Simulation summary

formula; symmetry; system; method; remark; result
tetragonal rutile SnO2; -; complex of interstitial H and Ga incorporated on the Sn sublattice, charge 0, Cs symmetry, local vibrational mode: the 3rd highest of 4, a bend or wag of H across its bond to O; r²SCAN; -; "ω_harm 883 cm^-1; harmonic wavenumber after ¹⁶O → ¹⁸O isotopic substitution of one oxygen atom 0.98 Å from the defect's hydrogen 879 cm^-1"
amorphous In-Ga-Zn-O (In:Ga:Zn = 4:1:1); -; "O atom (bonded to 4 In; 2.97 Å from the defect) at an O vacancy (charge +2; the missing O was bonded to 4 In; nearest metals In at 2.2 Å, In at 2.4 Å, In at 2.5 Å, In at 2.7 Å and In at 3.6 Å)"; r²SCAN; "not checked against measurements; a learned potential made the glass; without the cell's charged background, about 0.2 eV higher per unit of positive charge; with the core hole its sign may differ"; "O 1s binding energy shift in the initial-state approximation, relative to the O mean in the pristine film 0.59 eV; initial-state ΔBE(O 1s) vs. the same atom without the defect 0.38 eV"
aqueous conversion of [Ti(C6H4O2)(OH)(H2O)4]⁺ (pentagonal bipyramidal, singlet, ligand bound by 2 phenolic O) to [Ti(C6H4O2)(OH)(H2O)3]⁺ (octahedral, singlet, ligand bound by 2 phenolic O); -; "balanced by liquid water; ligand, in any protonation state: catecholate"; PBE0-D3(BJ)/SMD//B3LYP-D4 with no outer waters; not checked against measurements; standard Gibbs energy change (ΔG°, 25 °C) -15.3 kJ/mol
single Mo adatom on Al(111) with Mg in a quarter of its top layer; -; -; r2SCAN+rVV10; "not checked against measurements; the adatom is metastable, as it's lower once it enters or rearranges the surface; functionals disagree on its spin; the added element's arrangement is assumed"; adatom migration barrier for hopping in the most favourable direction 0.611 eV
Al2O3/GaN(0001) with Ga_Al near the interface; -; Al2O3/GaN interface #2 (N-polar, (000-1)), 3.1 Å on the amorphous Al2O3 side, bonded to 4 O; r²SCAN; "one site in one model; shallow levels aren't counted"; stable charge state q for E_F anywhere in the GaN band gap 0.00 e
p(2×2) asymmetric-dimer phase of clean Si0.5Ge0.5(100); -; "C atom (in CH3In; bonded to 3 H and In) of reacted InMe3 (split into CH3In (on Ge and Si), CH3 (on Ge) and CH3 (on Si)), θ = 0.82 nm⁻²"; HSE06 ΔSCF on r2SCAN+rVV10 geometries; "its lab check passed, but had no case like this; one random arrangement of the alloy; other products may be lower"; C 1s binding energy (referenced to the vacuum level of the adsorbate-free surface, calibrated to one measured line) 288.50 eV
MgZnO2(Pmc21):Nb_Zn 6.25%, 1.3×10²¹ cm⁻³; -; ordered-alloy model without spin-orbit coupling, periodic arrangement of neutral dopant atoms, undoped bulk r2SCAN cell dimensions; r²SCAN; not checked against measurements; cell volume times rms matrix element of the dopant potential between conduction states separated by 0.74 Å⁻¹ and lying 1.26 eV from the band edge 39 eV Å³
HfZrO4; Pc; complex of La incorporated on the Zr sublattice and C incorporated on the O sublattice, polar orthorhombic phase, Hf and Zr in alternate (001) planes, charge +1, on the O site with 2 Hf at 2.13 to 2.25 Å and 2 Zr at 2.13 to 2.26 Å, atom: C with 2 O at 1.50 to 1.52 Å, 2 Hf at 2.15 to 2.38 Å, 1 Zr at 2.47 Å and 1 La at 2.76 Å, part of the defect; r2SCAN ΔSCF; such values missed their lab check; "ΔE_B(C 1s) relative to C_O (q = -2) 5.67 eV; initial-state term of ΔE_B(C 1s) (reference: C on the O site, defect charge -2) 5.05 eV; final-state contribution to the C 1s core-level shift relative to C on the O site in charge state -2 0.62 eV"
monoclinic Ga2O3; -; complex of a Ga vacancy and S incorporated on the O sublattice, 4 O around the Ga site (mean 1.84 Å) and 3 Ga around the O site (mean 1.91 Å), M = 1 μ_B for charge -2, 0 μ_B for charge -3; DD-r2SCAN; "one charge is never the lowest (negative U); the host also self-traps holes; such values missed their lab check"; emission bandwidth at 0 K for hole capture by a center of charge -3 0.51 eV
aqueous process yielding SiF2(CH3)(OP(O)(OH)2) + SiH3(OH) from SiF2(CH3)(OSiH3) + H3PO4; -; undissociated solutes at 1 mol L⁻¹ in pure water, no explicit solvent molecules; LC-ωPBE-D3(BJ)/SMD//B3LYP-D4; checked against only a few measurements; G(products) − G(reactants) at 25 °C 17.3 kJ/mol
trivalent Si center back-bonded to two Si atoms and one O atom near the interface of Si(001)/SiO2/HfO2; -; 0.6 Å into the Si from interface 1, the upper (001) face of Si against SiO2, total charge 0, reaction: Si• + H2 → Si-H + H; HISS; "one path at one site in one model; the same calculation in HSE06 missed its lab check"; ΔE of reaction, isolated reactants to isolated products 0.93 eV
CCCC(CF)O* → CCCC(C)O* + F* on Al/Cu-terminated θ-CuAl2(101); -; -; rev-vdW-DF2; "this method missed its lab check; the surface itself rearranges; the barrier may be far too high, as the top wasn't joined to the reactant; no saddle, as the path falls straight to the products"; top of the proposed energy profile, referenced to the adsorbed reactant 0.69 eV